wurtzite GaN (space group P63mc), Ca on Ga's site next to a vacancy of N, charge +1, spin 1/2, about Cs symmetry, nucleus: Ga with 4 N at 1.92 to 1.99 Å, 5.31 Å from the atom with the most spin, mean of 2 alike by r2SCAN on HSE06 geometries => ⁶⁹Ga quadrupolar coupling constant C_Q 17.4 MHz, local spin population from Voronoi analysis 0.004 electrons